Simulation summary

Q: What does r2SCAN give for Ni4Y2Ge3Sb (space group No. 115)?
A: The mean Y Bader volume is 15.4 Å^3, the mean Ni Bader volume is 14.8 Å^3, the mean Ge Bader volume is 18.3 Å^3 and the mean Sb Bader volume is 21.4 Å^3.

Task: estimate the r²SCAN+rVV10 result for BiCaRb (space group No. 129).
Answer: mean Rb Bader volume 35.0 Å^3, mean Ca Bader volume 17.3 Å^3 and mean Bi Bader volume 72.9 Å^3

Q: What does r²SCAN+rVV10 give for C36H42O2 (space group No. 2)?
A: The mean C Bader volume is 9.0 Å^3, the mean H Bader volume is 6.6 Å^3 and the mean O Bader volume is 14.3 Å^3.

Q: What does r2SCAN give for CuCaBaGe3 (space group No. 69)?
A: The mean Ba Bader volume is 26.4 Å^3, the mean Ca Bader volume is 15.9 Å^3, the mean Cu Bader volume is 19.9 Å^3 and the mean Ge Bader volume is 27.8 Å^3.

Task: estimate the r²SCAN+rVV10 result for N2H9AsO4 (space group No. 14).
Answer: mean N Bader volume 16.9 Å^3, mean H Bader volume 2.4 Å^3, mean As Bader volume 8.2 Å^3 and mean O Bader volume 18.1 Å^3

Q: What does r2SCAN give for RuSr3N3 (space group No. 63)?
A: The mean Sr Bader volume is 18.2 Å^3, the mean Ru Bader volume is 22.3 Å^3 and the mean N Bader volume is 17.2 Å^3.

Q: What does r2SCAN give for Zn5Ga3 (space group I-4m2)?
A: The mean Zn Bader volume is 14.6 Å^3 and the mean Ga Bader volume is 16.8 Å^3.

Task: estimate the r²SCAN+rVV10 result for Hg3SeS2 (space group No. 36).
Answer: mean Hg Bader volume 25.8 Å^3, mean Se Bader volume 30.3 Å^3 and mean S Bader volume 26.2 Å^3

Q: What does r²SCAN+U+rVV10 give for KAg2CuCl6 (space group P1)?
A: The mean K Bader volume is 21.0 Å^3, the mean Ag Bader volume is 18.4 Å^3, the mean Cu Bader volume is 12.4 Å^3 and the mean Cl Bader volume is 28.4 Å^3.

Task: estimate the r2SCAN result for Sn2GaPd8 (space group No. 71).
Answer: mean Pd Bader volume 16.9 Å^3, mean Ga Bader volume 11.7 Å^3 and mean Sn Bader volume 15.7 Å^3

Q: What does r2SCAN give for La2FeNi3As4 (space group P-4m2)?
A: The mean La Bader volume is 20.5 Å^3, the mean Fe Bader volume is 13.2 Å^3, the mean Ni Bader volume is 13.3 Å^3 and the mean As Bader volume is 19.7 Å^3.

Task: estimate the r2SCAN result for Pd3MnCa2Ge4 (space group No. 115).
Answer: mean Ca Bader volume 14.0 Å^3, mean Mn Bader volume 14.4 Å^3, mean Pd Bader volume 22.0 Å^3 and mean Ge Bader volume 20.1 Å^3